Computed values

Crystal & System & Method & Remark & Mean length of the Si-O bonds to the surface [Å] & Mean Bader charge of a molecule's largest adsorbed fragment [e] & Change in the cell's dipole moment from the uninhibited surface (positive if its positive end points outward) [e Å] \\
\hline
amorphous Al2O3 with 7.2 OH per nm² & full inhibitor layer of chlorotrimethylsilane (bound by SiMe3Cl + H* → SiC3H9* + HCl), 1.11 nm² cell, 2.7 molecules per nm² & r2SCAN+rVV10 & one patch of a glass that a learned potential made; the slab has a lower form & 1.64 & 0.84 & 0.04 \\
wurtzite-type CoO(0001) surface with a bridging OH coverage of 5.7 nm⁻² (model of the native oxide of Co) & inhibitor layer of (dimethylamino)trimethylsilane (bound by SiMe3(NMe2) + H* → SiC3H9* + C2H7N), A = 1.40 nm², θ = 0.7 molecules nm⁻² & r2SCAN+rVV10 & this layer may not form & 1.65 & 0.82 & 0.04 \\